Computed values

the gas-phase dissociation Hdmpd⁺ → (CH3)2CCHCCH2 + CH3⁺, parent molecule: 2,4-dimethyl-1,3-pentadiene / ωB97M-V//ωB97X-D3(BJ) (remark: not checked against measurements) / ΔE of dissociation at 0 K: 5.58 eV
breakup of the free MoF(OH)⁻ ion into separated MoF and OH⁻ fragments / ωB97M-V//ωB97X-D3(BJ) (remark: not checked against measurements; a ground state's spin is unsure) / ΔE of dissociation at 0 K: 3.34 eV
the gas-phase dissociation InF3(SMe2)⁺ (in loosely held pieces) → InF3⁺ + Me2S / ωB97M-V//ωB97X-D3(BJ) (remark: not checked against measurements) / ΔE of dissociation at 0 K: 4.85 eV
breakup of the free negative ion OCH2CF3⁻ into CF3CH2⁻ and O fragments, parent molecule: 2,2,2-trifluoroethoxyl radical / ωB97M-V//ωB97X-D3(BJ) (remark: not checked against measurements) / ΔE of dissociation at 0 K: 4.92 eV